First-principles data

CaTiF₆ (#12), substitutional strontium impurity at the calcium site (Sr_Ca), 1 of 4 replaced / WC (remark: doubtful: it relaxed to a cell whose proportions differ from the given one's by over 8%) / substitution energy -0.6 eV
BaAu₂Sn (#166), substitutional cadmium impurity at the gold site (Cd_Au), 1 of 16 replaced / MS-PBEl (remark: doubtful: it includes the strain energy of another functional's geometry) / substitution energy 0.5 eV